According to MS-B86bl, LiAg2NbSe4 [P-42m] has a mean electron effective mass of 1.28 electron masses.